Computed values

Crystal, System, Functional, Shortest Mn-Rh distance [Å], Shortest Mn-Mn distance [Å], Bader charge of the Mn solute [e], "Expansion normal to the boundary, relative to the clean one [Å]", Magnetic moment of the Mn solute [μB]
Mn solutes at the symmetric Σ11 (113)[11̄0] tilt boundary in fcc Rh, "replacing Rh, 8.35 solute atoms per nm²", r2SCAN meta-GGA, 2.50, 2.69, 0.80, -0.02, 3.72